- splitting of CCCCC* into co-products CCC* and C2* on the (10-15) face of ruthenium: RPBE//rev-vdW-DF2 (remark: not checked against measurements) energy change of the surface reaction, each species adsorbed on its own -0.88 eV
- slab model of the monoclinic ZrO2 (-111) surface (P21/c, free-standing, 5 cation layers), H2O coverage of 2 per 44 Å² on each side: LDA on r2SCAN+rVV10 geometries (remark: not checked against measurements; sensitive to the arrangement of H) abs. face-to-face vacuum-level offset 0.00 eV
- amorphous InGaZnO4 of low density (4.75 g/cm³), O atom (bonded to 1 In and 2 Ga; 2.98 Å from the defect) at an O vacancy holding two H (charge 0; as two H on metals; the missing O was bonded to 1 In, 1 Ga and 1 Zn; nearest metals Ga at 2.0 Å, Zn at 2.2 Å, In at 2.2 Å, Ga at 3.0 Å and Zn at 3.7 Å): DFT-r2SCAN (remark: not checked against measurements; a learned potential made the glass; with the core hole its sign may differ) initial-state ΔBE(O 1s) vs. the O mean in the defect-free film 0.07 eV, O 1s binding energy shift in the initial-state approximation, relative to the same atom without the defect -0.03 eV
- an O vacancy in amorphous In-Ga-Zn oxide (In:Ga:Zn = 1:3:6), 154-atom sample no. 3: DD-PBE0 + transition-state theory with r2SCAN prefactors (remark: a learned potential made the glass; not checked against measurements; the highest saddle's energy is only estimated) activation energy E_a for diffusion of the defect with charge +2 between 100 and 400 °C 1.53 eV, common logarithm of the pre-exponential diffusion constant D₀ in cm² s⁻¹, charge state +2, 100 to 400 °C -1.2
- splitting of Mo(C6H6)(CO)* into co-products Mo(C6H6)* and CO* on the (110) face of molybdenum: harmonic transition-state theory on RPBE//rev-vdW-DF2 (remark: an earlier saddle may be higher) base-10 logarithm of the per-site reverse rate constant in s⁻¹ at 300 °C and unit coverages 12.1
- interstitial oxygen in amorphous gallium zinc oxide (Ga:Zn = 1:5), defect charge state -1, O forming 1.96, 2.00 and 2.02 Å bonds with Zn: DFT-r2SCAN (remark: a learned potential made the glass; a lower form of another sort isn't counted) atoms-in-molecules (AIM) charge on that oxygen atom -0.84 e
- the sublimation Ti2(C3H9NSi)2(C5H4Me)2Cl2(s) → Ti2(C3H9NSi)2(C5H4Me)2Cl2(g) (C3H9NSi has SMILES C[Si](C)(C)[N-2]), molecular crystal, space group P-421c, 4 formula units per primitive cell: rev-vdW-DF2 (remark: this method missed its lab check on differences between like compounds; this functional's sublimation energies depend on the pseudopotentials) ΔE_sub (static, no vibrations) 146.1 kJ mol⁻¹, ΔH_subl at 298 K (est., static energy less 2RT) 141.2 kJ mol⁻¹, intermolecular cohesive energy (molecules fixed in their crystal conformation) 158.6 kJ mol⁻¹, monomer relaxation energy E(optimized) − E(crystal geometry) -12.4 kJ mol⁻¹
- Sn at the Cu/α-Al2O3 coincidence phase boundary, (111) plane of Cu against the O-terminated (0001) plane of α-Al2O3, one impurity atom per 0.72 nm², near-coincidence match of 13:4 surface cells, in-plane rotation 13.9°, misfit accommodated by straining Al2O3 -4.2% and -4.2%: DFT-r2SCAN (remark: not checked against measurements; an idealized interface, with no sites tried inside the Al2O3; the host has moments that may be an artifact; a lower, rearranged form isn't counted; the conductor would break within itself first; the fracture surfaces are metastable; the bare oxygen-rich face may have a lower form) solute segregation energy to the free Cu fracture surface relative to a substitutional site in bulk Cu (negative if bound) -1.99 eV